{"compound": "Al1 In2 O6 Sc1", "space_group": "R3, No. 146", "method": "DFT (PBE)", "volume per atom [Å³ per atom]": 11.6}
{"compound": "FeGa₃ (iron trigallide)", "space_group": "P4₂/mnm, No. 136", "system": "(001) slab, 13.2 Å film", "method": "PET-OMat-S (machine-learned potential)", "E_surf [J/m2]": 1.51}
{"compound": "Fe8 S1 Se1 Te6", "space_group": "Amm2, No. 38", "method": "DFT (PBEsol)", "near-Fermi-level density of states (DOS, window half-width ≈ 0.4 eV) [states/eV per atom]": 0.812, "spin polarization near the Fermi level [%]": -3.80, "max. atomic spin moment ms [Bohr magnetons]": 1.833}
{"compound": "Cl6 Lu1 Y1", "space_group": "C2, No. 5", "system": "sheet, 3 layers", "method": "vdW-DF-cx", "computed bandgap [eV]": 4.65}
{"compound": "Ni1 Si2 Ti1", "system": "(100) film, about 8 Å thick (on the ordered crystal's own axes), with Nb for the outermost Ti", "method": "DFT (PBEsol)", "mean nearest-neighbour distance [Å]": 2.381, "geometric thickness (center to center of the outermost atoms) [Å]": 6.042, "dNN between a substituted site and the rest of the film [Å]": 2.481}
{"compound": "Mg1 N4 Si2 Zn1", "space_group": "Pc, No. 7", "method": "PET-OMat-S (machine-learned potential)", "heat of formation [eV per atom]": -1.04}
{"compound": "AgInSe2", "space_group": "P3m1", "experiment": "AgInSe2 (chalcopyrite, I-42d): bulk modulus 42 GPa", "method": "DFT (PBEsol)", "bulk elastic modulus [GPa]": 51}
{"compound": "Ce2 Ni1 Si3", "space_group": "P6̄m2, No. 187", "method": "r2SCAN meta-GGA", "remark": "doubtful", "near-Fermi-level density of states (DOS, window half-width ≈ 0.2 eV) [states/eV per atom]": 0.863}